HSE06 predicts that the iron interstitial (Feᵢ) in B₄C (tetraboron carbide) (space group Cm, No. 8) (remark: a lower state may be missing; this method missed its lab check on levels) has a zero-phonon transition energy for hole capture by the q = 0 defect of 1.99 eV, a reorganization energy for hole capture by the q = 0 defect of 0.40 eV, an average phonon energy for hole capture in charge state 0 of 69 meV, a lower limit on the Huang–Rhys factor for hole capture by a center of charge 0 of 5.8, a classical hole capture barrier (q = 0) of 1.55 eV and an E_em (radiative h⁺ capture, initial charge 0) of 1.59 eV.

r2SCAN predicts that the manganese interstitial (Mnᵢ) in rutile (titanium(IV) oxide) (remark: a lower state may be missing) has a local magnetic moment on the Mn atom in charge state +4, within its PAW sphere of 2.73 μ_B and a local magnetic moment on the Mn atom in charge state +2, within its PAW sphere of 3.22 μ_B.

r²SCAN+rVV10 predicts that the hydroxylated (0001) surface of α-Al₂O₃ (15.3 bridging OH per nm²) after OH-to-F exchange of 15.3 per nm² (1.37 nm² cell) has an E_v of the slab relative to E_vac of -9.02 eV and a LUMO level of the slab relative to vacuum of -3.53 eV.

r²SCAN with half a core hole predicts that an O atom (neighbours Zn at 1.90 Å (which has 4 O), Zn at 2.04 Å (4 O), In at 2.14 Å (5 O), In at 2.19 Å (6 O)) in amorphous In-Zn oxide (In:Zn = 1:3) (defect-free, quenched sample 2, 1 eV broadening, energy scale calibrated to ZnO's measured peak) (remark: such values missed their lab check; a learned potential made the glass) has an O K-edge absorption onset at a cross section of 0.25 Mb of 531.69 eV, a spectral centroid E_c of the oxygen K-edge absorption in the range 528 to 548 eV of 538.77 eV, an energy of the 1st of 3 peaks in the oxygen K-edge X-ray absorption spectrum of 534.0 eV, an O K-edge absorption peak energy (2nd of 3 peaks) of 538.5 eV and an energy position of peak 3 of 3 in the O K-edge absorption spectrum of 546.1 eV.

r²SCAN-D4//PBE0-D3(BJ) predicts that the gas-phase reaction MoH4 → MoH3 + H (remark: not checked against measurements) has a bond dissociation enthalpy (BDE) at 298 K of 247.3 kJ/mol.

HSE06 on r²SCAN geometries gives an In atom (bonded to 5 O; 3.65 Å from the defect) at an O vacancy (charge 0; the missing O was bonded to 3 In; nearest metals In at 1.9 Å, In at 2.0 Å, In at 3.0 Å, Zn at 3.3 Å and In at 3.6 Å) in low-density non-crystalline InGaZnO₄ (mass density 4.75 g/cm³) (remark: such values missed their lab check, which had only other elements; a learned potential made the glass) a ¹¹⁵In nuclear quadrupole coupling constant (C_Q) of 286 MHz.

r²SCAN+rVV10 predicts that an O atom (in CH2O; bonded to C, and to 2 Mo of the surface) of the adsorbed product of the step OMe* → H2C=O* + H* (earlier: OMe is adsorbed alone) on pristine molybdenum (110) substrate (coverage 0.89 per nm²) (remark: the product may have lower forms) has a length of the O–C bond of 1.43 Å, a closest O–Mo contact distance to the surface of 2.07 Å, a d_max(O–Mo_surf) of 2.20 Å and a vertical offset Δz from the highest non-H atom of the pre-adsorption surface of 1.7 Å.

RPBE ΔSCF on r²SCAN+rVV10 geometries predicts that a Br atom (bonded to Ta of the surface) of reacted HBr (split into Br (on Ta) and H (on Ta)) on distorted cubic TaN(100) without adsorbates (coverage 0.65 per nm²) (remark: not checked against measurements; the thin slab distorts; the surface is metastable, as it has a lower form; the slab is probably too thin, so it may be 0.4 eV off; other products may be lower) has a Br 3d5/2 binding energy plus the adsorbate-free surface's work function minus the 3d5/2 binding energy of Br bonded to H in gaseous HBr of -5.32 eV.

r²SCAN on r²SCAN+rVV10 geometries predicts that a C atom (in C7H13HfN2; bonded to H, 2 C and Hf; one of 5 alike) of the adsorbed product of the step N-Hf(C5H5)(NMe2)2* + NH3 → N-Hf(C5H5)(NH2)(NMe2)* + HNMe2 (earlier: HfCp(NMe2)3 binds at N-H and loses NMe2 as HNMe2) on β-Si3N4(0001) with 6.0 NH2 and 6.0 NH per nm² (coverage 0.67 per nm²) (remark: the product may have lower forms) has a ground-state partial charge on C from Bader analysis of -0.09 e, a final-state Bader charge of C, including the core-hole charge of -1.28 e, a core-hole-induced increase in the adsorbate's Bader electron count (overestimates CT) of 0.14 and a full span of initial-state C 1s XPS shifts within the set of like atoms (highest − lowest) of 0.12 eV.

RPBE//rev-vdW-DF2 gives D022 titanium trialuminide an enthalpy of formation at 298 K (harmonic approximation) of -0.387 eV per atom.

HSE06 predicts that the copper interstitial (Cuᵢ) in YAG (yttrium aluminium garnet) (space group Ia3̄d, No. 230) (remark: a lower state may be missing; less sure for a partly filled d or f shell; the host's gap may be too narrow; this method missed its lab check) has an E(2+/1+) - E_VBM of 2.10 eV and an E_CBM - E(2+/1+) of 4.20 eV.

ωB97M-V/SMD//B3LYP-D4 predicts that the wet-etch reaction in which HF in water breaks the Si-Si bond of silicon modeled as a Si(OH)₃-SiH₃ cluster (no further explicit waters, etchant at 1 mol/L, direct path with no adduct) (remark: this method missed its lab check; the change with temperature is unreliable) has a ΔG‡ at 80 °C (maximum rise in G from the reactants or any prior minimum) of 169.7 kJ/mol and a base-10 logarithm of the per-bond Eyring rate in s⁻¹ at 80 °C and an etchant concentration of 1 mol L⁻¹ of -12.2.

PBEsol on r²SCAN+rVV10 geometries predicts that a shorted capacitor of tetragonal (P4mm) KNbO3 (001) between MoO2-ended SrMoO3(001) electrodes (17 cation planes thick, ending in KO, cubic perovskite SrMoO3 strained to fit the film, abrupt single-domain model) (remark: not checked against measurements; sensitive to the k-mesh; carriers spilled into the film in r2SCAN+rVV10, so barriers and fields reflect a pinned band edge, not the interface) has an internal electric field along the film normal (positive along the polarization) of -1.3 MV/cm.

ωB97M-V//ωB97X-D3(BJ) predicts that the reactant complex of the gas-phase reaction Si(CH3)2(N(CH3)2)2 + HOSiH2OSiH2OH → Si(CH3)2(N(CH3)2)(OSiH2OSiH2OH) + HN(CH3)2 (singlet; path: proton relay through the neighboring OH; second reactant: a molecular model of a pair of neighbouring silanols; surface modeled: silica) (remark: not checked against measurements) has a relative enthalpy at 298 K (vs. separated reactants) of -61.1 kJ/mol.

LAK on r²SCAN geometries predicts that a Ga atom (bonded to 4 O; 2.64 Å from the defect) at an O vacancy (charge +2; the missing O was bonded to 1 Ga and 2 Zn; nearest metals Zn at 1.9 Å, Zn at 2.1 Å, Ga at 2.6 Å, Ga at 3.1 Å and Zn at 3.2 Å) in amorphous In-Ga-Zn-O (In:Ga:Zn = 1:1:2) (remark: such values missed their lab check; a learned potential made the glass) has a ⁷¹Ga QCC (C_Q) of 19.7 MHz.

r2SCAN predicts that 1/6[112̄](111) slip in Ag (metallic silver) (space group Fm3̄m, No. 225) (under 2% tensile biaxial strain in the plane) has a magnitude of the slip vector of 1.709 Å.

transition-state theory on rev-vdW-DF2//r²SCAN+rVV10 gives the reaction Si-H* + SiH3Cl → Si-Cl* + SiH4 on Si(110), with one H on each top Si atom (1.25 nm² cell, gas at 10 Pa) (remark: this method missed its lab check on sticking probabilities) a common logarithm of the net per-site reaction rate in s⁻¹ at 150 °C, competition from other reactions ignored of -18.1, a common logarithm of the net per-site reaction rate in s⁻¹ at 250 °C, competition from other reactions ignored of -14.5, a common logarithm of the net per-site reaction rate in s⁻¹ at 350 °C, competition from other reactions ignored of -12.0 and a common logarithm of the net per-site reaction rate in s⁻¹ at 450 °C, competition from other reactions ignored of -10.2.

HSE06 on r²SCAN geometries predicts that SiGe (F-43m) with Bi replacing 3.12% of the Ge atoms (7.3×10²⁰ cm⁻³) (ordered alloy, periodic array of neutral dopants, at the undoped r2SCAN lattice, no spin-orbit coupling) (remark: not checked against measurements) has an energy separation of the L valley from the lowest conduction band minimum in the undoped crystal of 0.427 eV and a L-valley energy shift with respect to the CB edge due to doping of 0.046 eV.

PBEsol on r²SCAN geometries predicts that an extra Na atom in amorphous W2C (relaxed from the largest voids, mean over sites) (remark: not checked against measurements; a learned potential made the glass; the glass settled further at some sites) has a solution energy with bulk sodium as the reference state of 2.57 eV.

rev-vdW-DF2 gives the reaction AlH(CH3)Br* → AlHBr* + CH3* on Al-terminated Al3Ta(110) (remark: this method puts whole depositions too far uphill) a reaction energy for separately adsorbed reactants and products of 0.70 eV.

scalar-relativistic Hartree-Fock gives the Mo + Re system (two neutral atoms in free space) (lowest electronic state found, relative to the separate atoms) (remark: not checked against measurements; lacks spin-orbit coupling, which matters here) a potential energy of interaction with the atoms 1.1 Å apart of 137.1 eV, a potential energy of interaction with the atoms 1.2 Å apart of 83.67 eV, a potential energy of interaction with the atoms 1.3 Å apart of 51.34 eV, a potential energy of interaction with the atoms 1.4 Å apart of 31.80 eV, a potential energy of interaction with the atoms 1.5 Å apart of 20.25 eV and a potential energy of interaction with the atoms 1.6 Å apart of 13.22 eV.

ωB97M-V//ωB97X-D3(BJ) gives the gas-phase dissociative electron attachment e⁻ + HfCl4(PH3) → HfCl3(PH3)⁻ + Cl (remark: not checked against measurements; a ground state's spin is unsure) a thermodynamic energy threshold E_thr at 0 K of 4.05 eV.

r²SCAN on r²SCAN+rVV10 geometries gives an F atom (bonded to Si; one of 2 alike) of intact adsorbed SiF2 on clean Si-Co-Si trilayer-terminated CoSi₂(111) (coverage 0.91 per nm²) a ground-state partial charge on F from Bader analysis of -0.84 e, a final-state Bader charge of F, including the core-hole charge of -0.06 e and a core-hole-induced increase in the adsorbate's Bader electron count (overestimates CT) of 0.78.

rev-vdW-DF2 predicts that atomic Pt adsorbed on Si-terminated PtSi(011) (axes b < a < c) (1.58 nm² cell) (remark: the surface itself rearranges; at best metastable in rev-vdW-DF2; lies above a mixture of thinner and denser layers in rev-vdW-DF2; may be far too high, as forms that rebuild the surface were set aside) has a work function at a coverage of 13.3 per nm² of 5.35 eV, an adsorbate Bader charge, averaged over the adlayer, at 13.3 adsorbates/nm² of -0.49 e, a work function at a coverage of 15.2 per nm² of 5.16 eV, an adsorbate Bader charge, averaged over the adlayer, at 15.2 adsorbates/nm² of -0.47 e, a work function at a coverage of 15.8 per nm² of 5.18 eV and an adsorbate Bader charge, averaged over the adlayer, at 15.8 adsorbates/nm² of -0.45 e.

harmonic transition-state theory on rev-vdW-DF2 gives the reaction Ni(CH3)Cl* + H* → NiCl* + CH4* on Al/Ni-terminated NiAl(110) (remark: this method missed its lab check on barriers; the saddle is only one stage's, and another may be higher; DFT didn't follow the whole path) a log10 of the forward rate constant in site⁻¹ s⁻¹ at 200 °C and unit coverages of 8.3, a log10 of the forward rate constant in site⁻¹ s⁻¹ at 300 °C and unit coverages of 9.1, a log10 of the forward rate constant in site⁻¹ s⁻¹ at 400 °C and unit coverages of 9.7 and a log10 of the reverse rate constant in s⁻¹ at 300 °C, per site at unit coverages of 5.9.

ωB97M-V//ωB97X-D3(BJ) gives the product complex (PC) for the ligand exchange RuCl₂(CO)₃(g) + BH₃(g) → RuHCl(CO)₃(g) + BH₂Cl(g) (singlet) (remark: not checked against measurements) a relative enthalpy at 298 K (vs. separated reactants) of -181.3 kJ/mol.

HSE06//r²SCAN+rVV10 predicts that the removal of one surface atom as AlF3(g) on AlN(10-10), with one OH on each top Al and one H on each top N, after adsorbing 6.5 HF per nm² (0.93 nm² cell) (remark: not checked against measurements; a rebuilt layer, which a real surface needn't reach; an upper bound; the starting surface has a lower form) has an energy cost of removal at the easiest site found, with any ligands abstracted from the surface of 3.33 eV.

r2SCAN predicts that Ag on Cu's site at the top of the slip by 1/2[1-10] on (110) in Cu (space group Fm-3m) (remark: not checked against measurements) has a segregation energy at the site closest to the fault plane (negative = bound) of -0.058 eV.

r²SCAN+rVV10 gives a slab model of the orthorhombic Pca21 HfO₂ (100) surface (free-standing, 6 cation layers) (polar axis c, at -1.5% biaxial strain, bare) (remark: not checked against measurements) a cation layer 1–2 spacing (surface layer = 1, avg. of both sides) of 2.681 Å, a cation layer 2–3 spacing (surface layer = 1, avg. of both sides) of 2.662 Å and a cation layer 3–4 spacing (surface layer = 1, avg. of both sides) of 2.654 Å.

harmonic transition-state theory on rev-vdW-DF2 predicts that SiH₃N(CH₃)₂* → SiH₂N(CH₃)₂* + H* on W(110) (remark: this method missed its lab check on barriers; it probably has a faster way to split) has a decadic logarithm of the forward rate coefficient in s⁻¹ at 200 °C of 12.6, a decadic logarithm of the forward rate coefficient in s⁻¹ at 300 °C of 12.7, a decadic logarithm of the forward rate coefficient in s⁻¹ at 400 °C of 12.8, a log10 of the reverse rate constant in s⁻¹ at 300 °C, per site at unit coverages of 10.1 and a log10 γ at 300 °C, γ = reaction probability per gas-surface collision of 0.0.

PBE0-D3(BJ)//ωB97X-D3(BJ) gives the gas-phase dissociative electron attachment e⁻ + W(CO)4(NCMe) → W(CO)3(NCMe)⁻ + CO (NCMe: acetonitrile) (remark: not checked against measurements) a thermodynamic energy threshold E_thr at 0 K of 0.29 eV.

PBE0-D3(BJ)//ωB97X-D3(BJ) predicts that the product complex (PC) of WF₆(g) + HOSiH₂OSiH₂OH(g) → W(OSiH₂OSiH₂OH)F₅(g) + HF(g) (singlet; second reactant: a molecular model of a pair of neighbouring silanols; surface modeled: silica) (remark: not checked against measurements) has a relative enthalpy at 298 K (vs. separated reactants) of -56.5 kJ/mol.